r2SCAN with HSE06 band edges run on ZrSi₂ deposited on Si(110), with Sr segregation (remark: this method failed its lab check) finished: Schottky barrier to the conduction band = 0.38 eV, Schottky barrier to the valence band = 0.74 eV
r2SCAN with hybrid band edges run on interface between a-Ba₀.₆Ca₀.₄O and GaN (remark: a learned potential made the glass) finished: valence band offset (VBO, barrier for holes from GaN into Ba0.6Ca0.4O) = -0.379 eV
r2SCAN meta-GGA run on Ti3Rh5 on H-terminated diamond(110) finished: areal energy density of the interface = 1.27 J/m²
r2SCAN+rVV10 with HSE06 band edges run on AlB₂(0001)/Zr₃GeO₈(001) stack (remark: this method failed a lab check: a barrier's change between two metals on one substrate) finished: Schottky barrier to the conduction band = 1.23 eV, Schottky barrier to the valence band = 4.49 eV